{"compound": "orthorhombic Pb3SnTi12", "space_group": "Imm2", "method": "SOGGA11", "remark": "doubtful: it includes the strain energy of another functional's geometry", "formation energy referenced to the Cmcm phases of Ti3Sn and Ti3Pb [meV atom⁻¹]": -0.031}